Computed values

amorphous SiO2 film surface with an areal OH density of 4.1/nm², reaction O-H* + MoO2Cl2 → O-MoO2Cl* + HCl at a full inhibitor layer of trimethoxy(phenyl)silane (bound by SiPh(OMe)3 + H* → SiC8H11O2* + CH4O; 2.1 per nm²), 1.45 nm² supercell, gas pressure 10 Pa by transition-state theory on optB88-vdW//r2SCAN+rVV10 (remark: not checked against measurements; one patch of a glass that a learned potential made; the slab has a lower form; with estimated vibrations) => Arrhenius activation energy of the reaction from the adsorbed state (400 °C) 0.47 eV, log10 of the rate constant of the reaction from the adsorbed state in s⁻¹ (400 °C) 9.7, log10 of the reverse rate constant in s⁻¹ (400 °C) 10.7, log10 of the reaction probability per collision (400 °C) -3.4